Calculated properties

* Ac2Cu2O5 (space group Pbam): r2SCAN+U E_f -2.4 eV/atom
* Co2Fe6Mn (53-1) (space group C2/m): DFT-r2SCAN surface formation energy 2.6 J/m^2
* stannite ZnAg2SiSe4 (001) (space group I-42m): DFT-r2SCAN surface formation energy 0.4 J/m^2
* ZrTi2 (space group C2/m), temperature: 300: PET-MAD, anharmonic (SCPH), on a structure that the potential relaxed and DFT didn't static frequency of the softest supercell mode at 300 K from SCPH with an MLIP 19 cm^-1, static ω of the softest cell-doubling phonon (T = 300 K, SCPH, ML potential) 19 cm^-1, anharmonicity score σ^A with quantum zero-point fluctuations at 300 K from SCPH using an MLIP 0.24, MLIP-based SCPH lattice vibrational free energy at 300 K -29.9 meV atom⁻¹, SCPH stabilisation temperature with a machine-learned force field 60 K, anharmonicity measure σ^A at 300 K without zero-point motion (SCPH, machine-learned potential) 0.24
* ZnSi2Se (space group R3m), temperature: 300, grain: 20: Boltzmann equation in r2SCAN orientation-averaged phonon thermal conductivity at 300 K from r²SCAN Boltzmann transport calculations 22.59 W/(m K), 300 K lattice thermal conductivity (LTC) in the lowest-κ direction from r2SCAN Boltzmann transport calculations 17.83 W/(m K), ratio of maximum to minimum directional lattice thermal conductivity at 300 K from the Boltzmann transport equation with the r2SCAN functional 1.40, mean relative phonon linewidth at 300 K (BTE, r2SCAN) 0.68 %, r2SCAN BTE coherent share of κ_lat at 300 K 0.29 %, r2SCAN orientationally averaged lattice thermal conductivity κ_lat for 20 nm grains at 300 K 5.9 W/(m K)
* Bi3SbTe6 (space group P21/m): r2SCAN+rVV10 volume per atom 36 A^3/atom
* BeLiP (space group P63mc): DFT-HSE06 calculated direct band gap 2.54 eV, volumetric mass density 2.19 g/cm3, E_hull (compound itself excluded from the hull) 41 meV atom⁻¹; vs observed: BeLiP (anti-PbFCl type, P4/nmm): density 1.98 g/cm³
* VLiK2O4 (space group Pbca): DFT-r2SCAN E_f -2.4 eV/atom